DFT results

Within r2SCAN molecular dynamics, the recoil ejection of Ti from the surface of TiN(100) after 8.4 per nm² N-to-2 O replacements on the bare surface (kick along the outward normal to the Ti atom, which has 4 Ti-O bonds to the surface and lies 0.61 Å below the highest atom, 0.71 nm² cell at 0 K, one trajectory after a recoil of 15.6 eV) is found to have an atomic-sphere magnetic moment of the Ti at t = 6.96 fs of 0.00 μB, an atomic-sphere magnetic moment of the Ti at t = 14.36 fs of 0.80 μB, an atomic-sphere magnetic moment of the Ti at t = 20.84 fs of 1.32 μB, an atomic-sphere magnetic moment of the Ti at t = 29.42 fs of 1.64 μB, an atomic-sphere magnetic moment of the Ti at t = 39.54 fs of 1.93 μB and an atomic-sphere magnetic moment of the Ti at t = 49.66 fs of 2.06 μB.